According to PBEsol, TiNi4Al5 (P4/mmm) (-1% biaxial strain in the (001) plane) has a R(589 nm) of 51.77 %, a n(589 nm) of 2.340, an imaginary refractive index (589 nm) of 2.872, a n(193 nm) of 1.630 and an imaginary refractive index (193 nm) of 2.297.
According to PBEsol, TaCo₃ intermetallic (R3̄m) has a R(589 nm) of 62.58 %, a n(589 nm) of 5.336, an imaginary refractive index (589 nm) of 4.109, a n(193 nm) of 1.293 and an imaginary refractive index (193 nm) of 2.635.
According to PBEsol, barium copper oxide (Ba₂CuO₃) (Immm) (biaxial ε∥ = +3.6%, (001) plane) has a R(589 nm) of 15.02 %, a n(589 nm) of 2.168, an imaginary refractive index (589 nm) of 0.411, a n(193 nm) of 2.186 and an imaginary refractive index (193 nm) of 0.817.
At the optB88-vdW level, Au₆InSn intermetallic (Cmmm) (+2.25% [100]/[010] shear strain) shows a R(589 nm) of 70.83 %, a n(589 nm) of 1.900, an imaginary refractive index (589 nm) of 4.201, a n(193 nm) of 1.196 and an imaginary refractive index (193 nm) of 1.789.
According to HSE06+BSE, SrPO₃ (I4/mmm) has a R(589 nm) of 19.07 % and a n(589 nm) of 2.551.
According to LAK, Co2PdGeSi2 (P4/mmm) has a R(589 nm) of 53.06 %, a n(589 nm) of 2.647, an imaginary refractive index (589 nm) of 3.043, a n(193 nm) of 2.459 and an imaginary refractive index (193 nm) of 2.716.
According to PBEsol, CdAl2HfO6 (P-6m2) has a R(589 nm) of 9.933 %, a n(589 nm) of 1.890, an imaginary refractive index (589 nm) of 0.203, a n(193 nm) of 2.028 and an imaginary refractive index (193 nm) of 0.842.
According to rev-vdW-DF2, SnC₆Si (Amm2) (+2% uniaxial deformation along [010]) (remark: doubtful: the k-mesh, or the interpolation on it, may be too coarse) has a R(589 nm) of 18.52 %, a n(589 nm) of 2.117 and an imaginary refractive index (589 nm) of 0.823.
According to PBEsol, strontium titanium oxide (Sr₄Ti₄O₁₁) (Amm2) has a R(589 nm) of 11.85 %, a n(589 nm) of 1.959, an imaginary refractive index (589 nm) of 0.365, a n(193 nm) of 1.940 and an imaginary refractive index (193 nm) of 0.850.
According to r2SCAN, BaLuCuAlO₅ (P4mm) has a R(589 nm) of 6.412 %, a n(589 nm) of 1.658, an imaginary refractive index (589 nm) of 0.146, a n(193 nm) of 2.332 and an imaginary refractive index (193 nm) of 0.444.
At the MS-PBEl level, magnesium titanium carbide (MgTi₃C) (Pm3̄m) shows a R(589 nm) of 55.44 %, a n(589 nm) of 2.850, an imaginary refractive index (589 nm) of 3.280, a n(193 nm) of 1.403 and an imaginary refractive index (193 nm) of 2.262.
At the PBEsol level, rock-salt indium monotelluride (-1% uniaxial deformation along [110]) shows a R(589 nm) of 54.19 %, a n(589 nm) of 4.762, an imaginary refractive index (589 nm) of 2.895, a n(193 nm) of 1.205 and an imaginary refractive index (193 nm) of 2.227.
According to r2SCAN, CaMgGe (P-62m) (+2.4% uniaxial strain along [0001]) has a R(589 nm) of 57.97 %, a n(589 nm) of 4.704, an imaginary refractive index (589 nm) of 3.497, a n(193 nm) of 0.858 and an imaginary refractive index (193 nm) of 1.927.
According to PBEsol, Mg₂Hg₂Zn₃CuS₈ (Pm) has a R(589 nm) of 18.38 %, a n(589 nm) of 2.471, an imaginary refractive index (589 nm) of 0.249, a n(193 nm) of 2.515 and an imaginary refractive index (193 nm) of 1.850.
At the rev-vdW-DF2 level, tungsten ditelluride (WTe₂) (Cmce) (same cell size and shape as MnTe₂) shows a R(589 nm) of 38.45 %, a n(589 nm) of 2.489, an imaginary refractive index (589 nm) of 2.001, a n(193 nm) of 1.679 and an imaginary refractive index (193 nm) of 2.395.
At the r2SCAN level, yttrium silver oxide (YAgO₃) (R3̄c) (same cell size and shape as YCuO₃) shows a R(589 nm) of 59.17 %, a n(589 nm) of 0.884, an imaginary refractive index (589 nm) of 2.261, a n(193 nm) of 2.011 and an imaginary refractive index (193 nm) of 0.359.
At the BEEF-vdW level, InAl₃N₂As₂ (Cmm2) shows a R(589 nm) of 19.53 %, a n(589 nm) of 2.349, an imaginary refractive index (589 nm) of 0.679, a n(193 nm) of 1.729 and an imaginary refractive index (193 nm) of 2.142.
According to OFR2, MgVCo4Ga2 (P4/mmm) has a R(589 nm) of 57.98 %, a n(589 nm) of 4.300, an imaginary refractive index (589 nm) of 3.584, a n(193 nm) of 1.666 and an imaginary refractive index (193 nm) of 1.958.
Experiment gives unstrained TiSe2 (P-3m1) a refractive index of 5.92. At the r2SCAN+D3(BJ) level, 1T-titanium diselenide (+0.75% uniaxial deformation along [11̄00]) shows a R(589 nm) of 38.91 %, a n(589 nm) of 2.047, an imaginary refractive index (589 nm) of 2.029, a n(193 nm) of 1.038 and an imaginary refractive index (193 nm) of 1.629.
According to r2SCAN, Ir₃PtAl₄ intermetallic (P2/m) has a R(589 nm) of 51.12 %, a n(589 nm) of 2.906, an imaginary refractive index (589 nm) of 2.920, a n(193 nm) of 2.206 and an imaginary refractive index (193 nm) of 1.834.
At the PBEsol level, Ni₇Pt intermetallic (P4/mmm) (same cell size and shape as Fe₇Pt) shows a R(589 nm) of 68.14 %, a n(589 nm) of 2.203, an imaginary refractive index (589 nm) of 4.171, a n(193 nm) of 1.050 and an imaginary refractive index (193 nm) of 1.776.
At the r2SCAN level, WAu₃ intermetallic (P6₃/mmc) shows a R(589 nm) of 52.09 %, a n(589 nm) of 2.934, an imaginary refractive index (589 nm) of 3.003, a n(193 nm) of 1.355 and an imaginary refractive index (193 nm) of 2.412.
According to PBEsol, Cu₄Ag₃Sn₃ intermetallic (P3m1) has a R(589 nm) of 82.31 %, a n(589 nm) of 1.076, an imaginary refractive index (589 nm) of 4.475, a n(193 nm) of 0.800 and an imaginary refractive index (193 nm) of 1.693.
According to PBEsol, Ga₈N₄As₃Sb (P3m1) has a R(589 nm) of 27.13 %, a n(589 nm) of 3.046, an imaginary refractive index (589 nm) of 0.593, a n(193 nm) of 1.530 and an imaginary refractive index (193 nm) of 2.437.